Task: estimate the TASK result for H interstitial close to the Si(111)/Si$_3$N$_4$ interface (amorphous Si$_3$N$_4$ layer, 3.3 Å away from interface 1, bonded to 1 nitrogen when the charge is +1 and to 1 silicon when it is -1) (remark: one site in one model; shallow levels aren't counted).
Answer: stable charge state at the Si VBM 1 e and equilibrium charge state at E$_F$ = E$_C$ in Si -1 e

Task: estimate the r²SCAN result for a Si dangling bond (backed by two Si and one O) near the interface of SiO2 on Si(001) under 1.5% biaxial tension (0.8 angstroms inside the silicon from interface 2) (remark: one site in one model; shallow levels aren't counted).
Answer: stable charge state at the Si VBM 1 e and equilibrium charge state at E$_F$ = E$_C$ in Si 0.00 e

Task: estimate the HSE06 result for a Si dangling bond (backed by three Si) near the interface of HfO2/SiO2 on Si(001) (model 2) (interface 1 (SiO$_2$ on the upper Si(001) face), 0.8 Å into the Si) (remark: one site in one model; shallow levels aren't counted).
Answer: stable charge state at the Si VBM 1 e and equilibrium charge state at E$_F$ = E$_C$ in Si -1 e